DFT results

- C26H12N4S2 [P-1]: r2SCAN+rVV10 EFG Vzz (S) 18.8 ×10²¹ V/m², S quadrupolar asymmetry parameter ηQ 0.93, absolute value of eQV_zz/h at the sulfur nucleus 31.5 MHz, S NQR frequency ν_NQR (highest line) 17.9 MHz
- NaRaBS3 [C2/m]: r2SCAN EFG Vzz (Ra) 13.6 ×10²¹ V/m², Ra quadrupolar asymmetry parameter ηQ 0.02, EFG Vzz (B) 2.38 ×10²¹ V/m², B quadrupolar asymmetry parameter ηQ 0.02, absolute value of eQV_zz/h at the boron nucleus 2.34 MHz, B NQR frequency ν_NQR (highest line) 1.17 MHz